Simulation summary

Mg2ReIr4B2As (P4/mbm), (110) surface; r2SCAN meta-GGA; WF 4.6 eV
TiRhZn (P-3m1); r2SCAN meta-GGA; enthalpy of formation -0.6 eV/atom
orthorhombic La1 Ni1 (111) (#63), slab: large; RPBE; RPBE adsorption energy of O -2.31 eV
MoNiB2 (Pnma); r2SCAN meta-GGA; compression modulus 277 GPa
C15 YNi2 (210), spin-unpolarized; r2SCAN meta-GGA; surface energy σ 1.7 J/m²
naldrettite (Pd2Sb); r2SCAN meta-GGA; net magnetic moment μ 0.0 μ_B/atom
orthorhombic Ag1 In1 Mg2 S4 (#31); r2SCAN meta-GGA; compression modulus 59 GPa
orthorhombic Ga1 Ge1 Hf1 (131) (#63); r2SCAN meta-GGA (remark: on (131), next to Ga, Ge and Hf); r²SCAN co-adsorption energy of adjacent H2 fragments -0.26 eV
YTiNbO6 (Pna21); r2SCAN+U; net magnetic moment μ 0.0 μ_B/atom
monoclinic Hg2 I3 Te1 (#14); HSE06 hybrid DFT; calculated smallest valence-to-conduction band separation at the same k-point 2.61 eV
monoclinic O1 Sc3 Zr1 (#8); GGA-PBEsol; net magnetic moment μ 0.0 μ_B/atom
tetragonal Eu4 H9 (#139); r2SCAN meta-GGA; net magnetic moment μ 2.1 μ_B/atom
orthorhombic Ca1 Cl3 Tl1 (#62); r2SCAN+rVV10; enthalpy of formation -2.2 eV/atom
monoclinic C1 N2 Sc6 (100) (#12); r2SCAN meta-GGA; WF 2.7 eV
Sr3Pd7B2 (R-3m); r2SCAN meta-GGA; enthalpy of formation -0.6 eV/atom
tetragonal Pd4 Si4 Sr1 (310) (#87); r2SCAN meta-GGA; surface energy σ 1.2 J/m²